First-principles data

formula; space group; system; functional; result
GeSi3O8; P3; (0001) biaxial strain, ε = +2.4%; PET-OMAD-S (machine-learned potential); "energy relative to the unstrained structure 3.473 meV per atom; average in-plane stress (σxx + σyy)/2 (tensile > 0) 1.354 GPa"
Al4PAs2Sb; Pmm2; uniaxial [100] strain of +1.6%; PET-MAD-S 1.6 (machine-learned potential); "energy relative to the unstrained structure 1.742 meV per atom; σ (uniaxial, tension positive) 1.463 GPa"
Ru5Si3; Pbam; +2.4% uniaxial strain along [001]; PET-OMat-S (machine-learned potential); "energy relative to the unstrained structure 6.287 meV per atom; σ (uniaxial, tension positive) 6.432 GPa"
CdHgS2; P3m1; (10-10) biaxial strain, ε∥ = +2.4%, ε⊥ = 0; Stillinger-Weber (force field); "energy relative to the unstrained structure 13.20 meV per atom; average in-plane stress (σxx + σyy)/2 (tensile > 0) 3.381 GPa"
ZrHfO4; P-4m2; (001) biaxial strain, ε = -2%; DFT (PBEsol); "energy relative to the unstrained structure 17.33 meV per atom; average in-plane stress (σxx + σyy)/2 (tensile > 0) -12.62 GPa"
CoNiGeSi; P2_1; uniaxial [010] strain of +3.6%; PET-OMAD-S (machine-learned potential); "energy relative to the unstrained structure 6.717 meV per atom; σ (uniaxial, tension positive) 4.892 GPa"
Na2Zn2CSe; P4mm; ε = +2.4% along [001], all other strain components zero; PET-OMat-S (machine-learned potential); "energy relative to the unstrained structure 1.050 meV per atom; σ (uniaxial, tension positive) 0.857 GPa"
GaAl4PAs4; R3m; (0001) biaxial strain, ε = +2%; GFN1-xTB (tight binding); "energy relative to the unstrained structure 6.961 meV per atom; average in-plane stress (σxx + σyy)/2 (tensile > 0) 2.457 GPa"